Calculated properties

| Compound | Symmetry | Theory | Electronic density of states near the Fermi level (within about 0.2 eV) [states/eV per atom] |
|---|---|---|---|
| trigonal Y2Pt3PdGa2 | P3m1 | r2SCAN+SOC | 0.493 |